Formula	Space group	System	Functional	Remark	Result	expt.
Ni2B	I4/mcm	+2% biaxial strain in the (001) plane, other dimensions held	PET-MAD-S 1.6 (machine-learned potential)	-	energy difference ΔE with respect to the unstrained lattice 11.59 meV per atom; average in-plane normal stress (+ tensile, − compressive) 10.42 GPa	-
AuCa₂Zn₃	Cm, monoclinic	-	PBEsol	-	K_0 59 GPa	-
Cu₂MgZn₃	Cmmm, orthorhombic	-	HSE06	-	electronic density of states near the Fermi level (within about 0.4 eV) 0.243 states/eV per atom; highest zone-center phonon frequency of the computed cell 293.0 cm^-1	-
Al₂CuLa	F-43m, cubic	-	LAK	-	cell volume per atom 20.6 Å^3/atom	-
Al₂AsGaInPSb₂	P1, triclinic	-	PBEsol	-	K_0 60 GPa	-
Ba4Cu3Au	P-6m2	-	HSE06	-	cell volume per atom 38.3 Å^3/atom	-
BeZn7S5Se3	P3m1	-	r2SCAN	-	direction-averaged hole mass m_h (harmonic mean) 0.446 m₀	-
Al₂TaTi	P2/m, monoclinic	-	r2SCAN+SOC	-	cell volume per atom 16.8 Å^3/atom	-
Sr3In2O6	I4/mmm	on the lattice of Sr3Ga2O6	HSE06	-	theoretical bandgap energy 2.80 eV	-
Ca3MgCu2	P4/mmm	-	BEEF-vdW	-	K_0 29 GPa	-
CaGa₂N₃PSi	Cm, monoclinic	-	r2SCAN+D4	-	one-third of the trace of the high-frequency dielectric tensor 6.670; long-wavelength index of refraction (isotropic average) 2.583	-
In₂STe	Pmn2₁, orthorhombic	-	PBEsol	without LO-TO splitting	highest optical phonon frequency at Γ 284 cm^-1	-
HgSTeZn	I2₁2₁2₁, orthorhombic	-	vdW-DF3-opt2	-	cell volume per atom 27.0 Å^3/atom	-
LiSe₂Y	I4₁/amd, tetragonal	-	MACE-MPA-0+D3(BJ) (machine-learned potential)	-	cell volume per atom 22.2 Å^3/atom	-
BLaPtRh₂	P4/mmm, tetragonal	-	optB88-vdW	-	cell volume per atom 16.2 Å^3/atom	-
Cl₃CoTl	P6₃/mmc, hexagonal	-	PBEsol	-	net magnetic moment μ 0.60 Bohr magnetons per atom	-
SSc₂Se₃Zn	P1, triclinic	-	PBEsol	-	total (electronic + ionic) dielectric constant 10.0	-
Be₂MgSe₄Zn	P-42m, tetragonal	-	r2SCAN	-	one-third of the trace of the high-frequency dielectric tensor 5.441; long-wavelength index of refraction (isotropic average) 2.333; extraordinary minus ordinary refractive index 0.024	-
Ag₃Mg	I4/mmm, tetragonal	-	SG4	-	electronic density of states near the Fermi level (within about 0.2 eV) 0.282 states/eV per atom; Fermi-surface average of v_F 12.79 10⁵ m/s; unscreened plasma energy averaged over polarisation directions 8.563 eV; unscreened plasma energy in the basal plane 8.453 eV; ħω_p,c 8.778 eV; ρ × λ (directional average) 8.808 10⁻¹⁶ Ω m²	-
Hf₃O₈Si	P-43m, cubic	-	r2SCAN	-	cell volume per atom 10.4 Å^3/atom	-
BaPbSr	F-43m, cubic	-	PET-OMAD-S (machine-learned potential)	-	cell volume per atom 45.9 Å^3/atom	-
HgNaSbSe₄	I-4, tetragonal	-	evGW0@r2SCAN	-	theoretical bandgap energy 2.53 eV	-
ScInAlN3	P3m1	-	PET-OMat-S (machine-learned potential)	-	softest optical mode frequency at q = 0 (negative if unstable) 124.8 cm^-1	-
AlSb	P6₃/mmc, hexagonal	-	AM05	doubtful	electronic density of states near the Fermi level (within about 0.2 eV) 0.347 states/eV per atom	-
O₄PSb	Cmcm, orthorhombic	-	r2SCAN	-	density 4.323 g/cm³; ⟨d_NN⟩ 1.641 Å; unit-cell edge length a 6.841 Å; unit-cell parameter b 6.598 Å; c-axis lattice parameter 7.377 Å; ⟨d_NN⟩ (Sb site, 8-fold coordination) 2.474 Å	O4PSb (P21/m): density = 4.45 g/cm³ (X-ray density)
δ-Al₃Ni₂	P-3m1, trigonal	-1% uniaxial strain along [11-20]	PBEsol	-	electronic density of states near the Fermi level (within about 0.2 eV) 0.259 states/eV per atom; energy difference ΔE with respect to the unstrained lattice 0.935 meV per atom; applied uniaxial stress (σ > 0 for tension) -2.221 GPa	-
CaO₄Sr	C2, monoclinic	-	RPA@r2SCAN	-	formation enthalpy -2.17 eV atom⁻¹	-
Co₃Ta	I4/mmm, tetragonal	-	r2SCAN	-	electronic density of states near the Fermi level (within about 0.2 eV) 0.865 states/eV per atom; Fermi-surface average of v_F 3.027 10⁵ m/s; spin polarisation in the vicinity of the Fermi level -65.98 %; maximum local spin moment 1.254 μB	-
Li₂YZr	Fm-3m, cubic	on the lattice of YZrZn2	r2SCAN	-	dimensionless electron–phonon coupling λ_el-ph 0.601; electronic mean free path ℓ at 300 K 2.269 nm	-
Cu₂MgO₄Si	C2/m, monoclinic	-	r2SCAN	-	total (electronic + ionic) dielectric constant 9.4	-
CaCu₂Ga₂Sc	P-3m1, trigonal	-	PBEsol	-	electronic density of states near the Fermi level (within about 0.2 eV) 0.462 states/eV per atom; isotropic shear modulus μ (Hill approximation) 47.30 GPa; VRH Young's modulus 116.5 GPa; second-order elastic constant C11 182.9 GPa; second-order elastic constant C12 55.86 GPa; second-order elastic constant C13 25.38 GPa	-
Nb₂Si	I4/mcm, tetragonal	-	PBEsol	-	electronic density of states near the Fermi level (within about 0.2 eV) 0.694 states/eV per atom; unscreened plasma energy averaged over polarisation directions 3.286 eV; unscreened plasma energy in the basal plane 2.862 eV; ħω_p,c 4.002 eV; ρ × λ (directional average) 17.92 10⁻¹⁶ Ω m²; ab-plane ρ × λ 21.11 10⁻¹⁶ Ω m²	-